HSE predicts that the point defect Te$_{\mathrm{O}}$ in monoclinic ZrO$_{2}$ (charge -1, spin 1/2, on the O site with 3 Zr at a mean 2.09 Å, about C1 symmetry, nucleus: Zr with 7 O at 2.04 to 2.30 Å, 3.07 Å from the atom with the most spin) (remark: hardly checked against measurements for such a metal; much of the isotropic part may be the PAW potential's error; the isotropic part is numerically unsure by about 3 MHz; the orbital term is left out, and may be large; the isotropic part lacks core polarization) has a smallest-magnitude principal value of the ⁹¹Zr hyperfine tensor of 15.3 MHz, an A(⁹¹Zr) principal value (middle in magnitude) of 29.3 MHz and an A(⁹¹Zr) principal value (largest in magnitude) of 39.3 MHz.